compound & space group & case & functional & remark & formation energy [eV per atom] \\
\hline
Ga2PSb & Pmn2_1 & - & PET-OMAD-S (machine-learned potential) & - & -0.21 \\
Zr3TaS8 & R-3m & free-standing 2D crystal, 1L & r2SCAN+D3(BJ) & - & -1.61 \\
Na2TiTeO6 & R-3 & - & DFT-PBEsol & - & -1.97 \\
Sr2AgCuBiAs & Cm & - & GAM & doubtful: it includes the strain energy of another functional's geometry & -0.27 \\
Zr2Ti2SeS7 & Cm & - & rev-vdW-DF2 & - & -1.54 \\
TiNb2CN2 & I4/mmm & - & MACE-MPA-0 (machine-learned potential) & - & -1.02 \\
Ge2Sn2Se3Te & Amm2 & - & rVV10 & - & -0.26 \\
CaTl2PbBr6 & R3 & - & DFT-PBEsol & - & -1.31 \\
Co2Pt3Ni4 & C2/m & - & DFT-r2SCAN & - & -0.11 \\
Ru4Co4Si3Ge & Pm & - & DFT-r2SCAN & - & -0.27 \\
LaSbP2 & Cm & - & DFT-r2SCAN & - & -0.87 \\
AuSn2Sb & R-3m & - & optB86b-vdW & doubtful: it includes the strain energy of another functional's geometry & -0.10 \\